{"compound": "clean W(110) vs. amorphous SiO2 with 4.1 OH/nm²", "system": "initial uptake of HfI4 after the inhibitor acetylacetone (enol) (100 Pa; a full layer wherever it stays), precursor at 10 Pa", "method": "transition-state theory on optB88-vdW//r2SCAN+rVV10 (no better than guessing on published processes)", "remark": "r2SCAN+rVV10 missed its lab check on sticking probabilities; first steps on ideal surfaces, not a film's selectivity; one patch of a glass that a learned potential made; the limits are for a further step that takes 1 s or no time; the reference surface relaxed to a lower form; the slab has a lower form; this approach missed its lab check on selectivity", "lower limit of log10 of the uptake rate on W(110) over that on SiO2 (250 °C)": -16.2, "lower limit of log10 of the uptake rate on W(110) over that on SiO2 (350 °C)": -16.4, "upper limit of log10 of the uptake rate on W(110) over that on SiO2 (250 °C)": -15.2, "upper limit of log10 of the uptake rate on W(110) over that on SiO2 (350 °C)": -13.6}